crystal & symmetry & theory & plasma frequency [eV] & rms Fermi velocity ⟨v_F²⟩^(1/2) [×10⁵ m/s] & ρλ [×10⁻¹⁶ Ω m²] & lowest plasma frequency ωp [eV] & max. plasma freq. [eV] & product of resistivity and electron mean free path along the most favourable axis [×10⁻¹⁶ Ω m²] \\
\hline
AuAg2Pd6 & Fmmm, No. 69 & DFT-r2SCAN & 5.25 & 4.28 & 9.57 & 4.85 & 5.57 & 8.40 \\